[r2SCAN] NaRuO2 (C2/m): magnetisation μ0M = 0.27 T, spin polarization at the Fermi level = -100 %
[r2SCAN] IrZn6 (Fm-3m): unscreened Drude plasma energy = 4.44 eV, position of the lowest plasmon resonance = 13.74 eV, solar absorptance of an opaque sample = 42 %, visible transmittance T_vis at a film thickness of 10 nm = 36 %, interband ε2 averaged over 800–2500 nm = 46
[r2SCAN] CuMgO2 (I41/amd): VB1–VB2 splitting in the spin channel of the VBM = 0.03 eV
[r2SCAN] LaVO4 (I41/a): E_above_hull = 18 meV per atom, cohesive energy (E_coh) = 6.60 eV per atom, ρ_calc = 5.22 g/cm^3
[r²SCAN+rVV10] C10H19NO6 (P1): n(N 2p) per atom summed over filled states = 3.5, centre of gravity of the occupied N 2p states with respect to the top of the valence band = -3.98 eV
[r2SCAN] Hf5Fe4Zn (P4/mmm): slope of ln(magnetic moment) vs. ln(volume) = 3.20, bulk modulus −V(∂P/∂V) = 141 GPa
[r²SCAN+rVV10] Rb2CaUTe4 (P2/m): conduction-band effective mass at 13° from the a axis = 6.4 mₑ, effective electron mass in the b direction = 13 mₑ, me* at 13° from the ab-plane normal = 24 mₑ
[r2SCAN] Ca2In3Sn4 (C2/m): ε2^inter(0.5 eV) = 98, ε2^inter(0.75 eV) = 63, ε2^inter(1 eV) = 48, ε2^inter(1.25 eV) = 45, ε2^inter(1.5 eV) = 45, ε2^inter(2 eV) = 26
[r2SCAN] Sr2FeO3 (Immm): mean atomic spin moment of iron including its induced spin density = 3.9 μ_B
[r2SCAN] La3Zn2Al (P-3m1): interband ε2 averaged over 800–2500 nm = 33
[r2SCAN] CaZr(AsO4)2 (C2/m): mh* (∥ b) = 1.4 mₑ, hole mass 9° off the c-axis = 12 mₑ, mh* (9° from a*) = 43 mₑ
[r2SCAN] Zr6As2N (C2/m): σ_abs/V for a small spherical nanoparticle in water at λ = 400–700 nm = 14 μm²/μm³, σ_abs/V for a small spherical nanoparticle in water at λ = 700–1350 nm = 5.3 μm²/μm³
[r2SCAN] Ti6NiIn2 (P-62m): n(In 5p) per atom summed over filled states = 2.7, band center ε_5p − EF of occupied In states = -2.24 eV
[r2SCAN] ScZrCo2Al (Imm2): volume per atom = 16.0 Å3/atom
[r2SCAN] CaAgP (P4/nmm): electric field gradient Vzz at P = 4.62 ×10²¹ V/m², phosphorus electric field gradient (EFG) asymmetry parameter = 0.00
[r2SCAN] MgAg3ZnGa (P21/m): product of resistivity and electron mean free path along the least favourable axis = 16.9 ×10⁻¹⁶ Ω m²
[r2SCAN] GdCrON (Pca21): magnitude of the Cr quadrupole coupling constant = 11.6 MHz, highest Cr NQR frequency = 5.88 MHz, electric field gradient Vzz at O = -2.03 ×10²¹ V/m², oxygen electric field gradient (EFG) asymmetry parameter = 0.95, magnitude of the O quadrupole coupling constant = 1.26 MHz, highest O NQR frequency = 0.335 MHz
[r2SCAN] AgSiBO4 (I-4): conduction-band effective mass = 0.52 mₑ
[r2SCAN] YIrGaAl4 (P4/mmm): 11 component of the elastic stiffness tensor in Voigt notation = 231 GPa, 12 component of the elastic stiffness tensor in Voigt notation = 37.0 GPa, 13 component of the elastic stiffness tensor in Voigt notation = 51.9 GPa, 33 component of the elastic stiffness tensor in Voigt notation = 206 GPa, 44 component of the elastic stiffness tensor in Voigt notation = 69.8 GPa, 66 component of the elastic stiffness tensor in Voigt notation = 53.0 GPa
[r2SCAN] CaMgAuAl (Cmc21): volume per atom = 21.8 Å3/atom
[r2SCAN] BaIn2Al (Cmcm): ε2^inter(0.5 eV) = 35, ε2^inter(0.75 eV) = 35, ε2^inter(1 eV) = 34, ε2^inter(1.25 eV) = 26, ε2^inter(1.5 eV) = 25, ε2^inter(2 eV) = 28
[r2SCAN] TaPd9Sb2 (P4/mmm): n(Ta 5d) per atom summed over filled states = 3.6, band center ε_5d − EF of occupied Ta states = -3.76 eV, n(Pd 4d) per atom summed over filled states = 9.3, band center ε_4d − EF of occupied Pd states = -3.30 eV, n(Sb 5s) per atom summed over filled states = 1.6, band center ε_5s − EF of occupied Sb states = -10.10 eV
[r2SCAN] Sr3YAl8 (R3m): volume per atom = 22.5 Å3/atom
[r2SCAN] NbAl10 (Fd-3m): Fermi-level DOS projected onto Nb 4d orbitals (per eV per Nb atom) = 0.65, Fermi-level DOS projected onto Al 3p orbitals (per eV per Al atom) = 0.27